Computed values

Bi2SeTe2, two-dimensional crystal | PET-OMAD-S (machine-learned potential) | lowest optical phonon at the zone centre (negative if imaginary) 36.54 cm⁻¹
NaLaZr2O6 in No. 123 | GGA-PBEsol | lowest optical phonon at the zone centre (negative if imaginary) -88.74 cm⁻¹
EuCa in No. 123 | SevenNet-0 (machine-learned potential) (remark: not the ground state) | lowest optical phonon at the zone centre (negative if imaginary) 76.06 cm⁻¹
ordered CoGa0.5Al0.5 in No. 123, (110) in-plane biaxial strain of +2% | AM05 | lowest optical phonon at the zone centre (negative if imaginary) 163.7 cm⁻¹
Cd2AsBr in No. 156 | optB88-vdW | lowest optical phonon at the zone centre (negative if imaginary) 28.57 cm⁻¹
GaAl6As6Sb in R3m | PET-OMat-S+D3(BJ) (machine-learned potential) | lowest optical phonon at the zone centre (negative if imaginary) 35.88 cm⁻¹
B2 YZn in No. 221, +2% (111) biaxial strain, out-of-plane dimension fixed | LDA | lowest optical phonon at the zone centre (negative if imaginary) 135.5 cm⁻¹
ordered Zr0.25Ti0.75O2 in No. 10 | r²SCAN | lowest optical phonon at the zone centre (negative if imaginary) -117.9 cm⁻¹ | mean electronic relative permittivity 6.387 | long-wavelength refractive index (mean over directions) 2.527